Calculated properties

Compound  Symmetry  Case  Method  Remark  Axial hyperfine parameter b of ⁹¹Zr (defined by A∥ = a + 2b) [MHz]
baddeleyite (zirconium oxide)  -  point defect Cu_Zr, charge 0, spin 1/2, about C1 symmetry, nucleus: Zr with 7 O at 2.04 to 2.27 Å, 4.74 Å from the atom with the most spin  PBEsol on HSE06 geometries  hardly checked against measurements for such a metal; the isotropic part lacks core polarization  -1.06
HfZrO4  Pc  N on O's site next to a vacancy of O, polar orthorhombic phase, Hf and Zr in alternate (001) planes, charge 0, spin 1/2, on the O site with 1 Hf and 2 Zr at a mean 2.11 Å and the O site with 2 Hf and 2 Zr at a mean 2.19 Å, about C1 symmetry, nucleus: Zr with 6 O at 2.10 to 2.22 Å, with the most spin  PBEsol on HSE06 geometries  the isotropic part lacks core polarization  -15.6